stannite-type Cu2ZnSnS4 by MS0 (remark: doubtful) -> calculated widest band gap in the vicinity of the Fermi level 0.343 eV
Hf5AgSn3 [P63/mcm], neutral Sn vacancy, 36-atom cell by PBEsol -> electronic density of states near the Fermi level (within about 0.4 eV) 0.672 states/eV per atom
HfPtAl [P-62c, No. 190], neutral Pt vacancy (10-fold site), simulation box of 36 atoms by r²SCAN -> average outward displacement of the defect's nearest neighbors -0.021 Å, maximum displacement of a host atom from its unrelaxed position 0.132 Å
Mg2HfPd9 [P4/mmm, No. 123] by PBEsol -> electronic density of states near the Fermi level (within about 0.4 eV) 0.792 states/eV per atom